Computed values

Q: What does DFT (PBEsol) give for a film with its surfaces parallel to the (110) planes of Pd2Sr3Ge4 (~8 Å thick, indexed on the ordered crystal's axes, outermost Pd replaced by Cu)?
A: The WF is 3.42 eV.

Q: What does DFT (r2SCAN) give for a substitutional iron impurity at the cobalt site (Fe_{Co}) in Al3Co2Si (Fd-3m, No. 227) (1 of 8 replaced)?
A: The DOS within ~0.4 eV of E_F is 0.312 states/eV per atom.